According to MACE-MPA-0 (machine-learned potential), a neutral O vacancy defect (next to 2 Zr) in barium zirconium tin oxide (Ba2ZrSnO6) (space group P4/mmm) (supercell size: 30 atoms, reference: pure elements) has a defect formation energy of 5.08 eV. At the PET-MAD-S 1.6 (machine-learned potential) level, neutral Ge on the Si site in ordered Sn0.25Si0.25Ge0.5 (space group R3m) (supercell size: 28 atoms, reference: pure elements) shows a defect formation energy of -0.12 eV. At the LAK level, a neutral native Cd interstitial in Cd3S2Se (space group P3m1) (supercell size: 24 atoms, reference: pure elements) (remark: doubtful: it includes the strain energy of another functional's geometry) shows a defect formation energy of 3.06 eV. At the r²SCAN+D3(BJ)-ATM+SOC level, a neutral S vacancy defect (site 3 of 3) in ordered WS1.5Se0.5 (space group P3m1) (supercell size: 24 atoms, reference: pure elements) (remark: doubtful: it includes the strain energy of another functional's geometry) shows a defect formation energy of 3.52 eV. According to SevenNet-l3i5 (machine-learned potential), a neutral Ge vacancy (next to 1 Ge and 3 Si) in Ge2Si (space group P3m1) (24-atom cell, Ge-rich) has a defect formation energy of 1.68 eV. At the PET-OMat-S (machine-learned potential) level, a neutral Mn vacancy defect (10-fold site) in intermetallic Mn6SnBi (space group P-6m2) (supercell size: 24 atoms, reference: pure elements) shows a defect formation energy of 1.05 eV. According to SevenNet-l3i5+D3(BJ) (machine-learned potential), neutral Se on the S site in Zr3S2Se4 (space group P-3m1) (supercell size: 36 atoms, reference: pure elements) has a defect formation energy of 0.50 eV. At the PBE level, neutral Ge on the Si site in GeSi2N4 (space group I-42d) (supercell size: 28 atoms, reference: pure elements) shows a defect formation energy of 2.38 eV. At the MACE-MPA-0 (machine-learned potential) level, a neutral W vacancy (site 1 of 2) in W3MoSi8 (space group P2/m) (24-atom cell, from the pure elements) shows a defect formation energy of 3.01 eV. At the BLYP level, a neutral Mg vacancy (site 2 of 2) in Mg2TiGeO6 (space group R3) (40-atom cell, from the pure elements) (remark: doubtful: it includes the strain energy of another functional's geometry) shows a defect formation energy of 9.02 eV. According to PBE, neutral Si on the Sn site in ordered Sn0.25Si0.75 (space group R3m) (28-atom host supercell, Si-rich regime) has a defect formation energy of 0.08 eV. At the PET-OMat-S (machine-learned potential) level, a neutral Cd vacancy defect in ordered Mg0.5Cd0.5S (space group P3m1) (supercell size: 36 atoms, reference: pure elements) shows a defect formation energy of 4.02 eV.